First-principles data

compound & symmetry & functional & remark & formation energy [eV per atom] \\
\hline
ZnV & P4/nmm & MACE-MPA-0 (machine-learned potential) & - & 0.02 \\
Ga$_2$CuTe$_4$ & Aem2 & TM & doubtful: it includes the strain energy of another functional's geometry & -0.18 \\